gaseous MgCpPh, name: (cyclopentadienyl)(phenyl)magnesium
functional: ωB97M-V//ωB97X-D3(BJ)
C 2p component of the MO emptied upon vertical ionization: 99 %
RMS radius of the orbital vacated by vertical ionization: 2.0 Å